## Mn solute at the Σ9 (221)[1-10] STGB in fcc Cu, Cu-site substitution, solute areal density 2.61 nm⁻²
DFT (LDA) results
magnetic moment of the Mn impurity: 3.59 μ_B

## Mn at the Σ11 (113)[1-10] STGB in fcc Rh, Rh-site substitution, solute areal density 2.78 nm⁻²
DFT-PBEsol results
magnetic moment of the Mn impurity: 2.96 μ_B

## Mn at the symmetric Σ9 (114)[1-10] tilt GB in Mo (bcc), Mo-site substitution, solute areal density 4.75 nm⁻²
DFT-PBEsol results
remark: the functionals differ on the solute's moment
magnetic moment of the Mn impurity: 0.00 μ_B

## Mn at the (10-11)[1-210] symmetric tilt grain boundary in hcp Ru, Ru-site substitution, solute areal density 2.53 nm⁻²
DFT (LDA) results
remark: the functionals differ on the solute's moment
magnetic moment of the Mn impurity: 0.36 μ_B